According to PET-OMAD-S+D3(BJ) (machine-learned potential), ScGa<sub>2</sub>In<sub>3</sub>N<sub>6</sub> [C2/m] has a shear modulus (Hill average) of 103.5 GPa, a Young's modulus (Hill average) of 266.3 GPa, a highest zone-centre vibration of the computed cell of 598.0 cm⁻¹, an energy of mixing from ScInN2 and GaInN2 in the R-3m structure of 13.79 meV/atom, a Poisson's ratio (Hill average) of 0.286 and a longitudinal speed of sound in a polycrystal of 6.717 km/s.

According to r2SCAN, a Cl dopant on a S site in a sheet of MoS<sub>2</sub> (x_Cl = 12.5%) (remark: doubtful) has a work function of 4.14 eV.

According to SevenNet-l3i5 (machine-learned potential), the (010) surface of TiIrO4 [Cmmm] (6.5 Å film) has a surface energy of 0.64 J/m².

According to HSE06@PBE, a (11-20)-oriented surface of Mg<sub>2</sub>AsI [R3m] (4.5-Å-thick slab) has an ionization energy of 5.71 eV.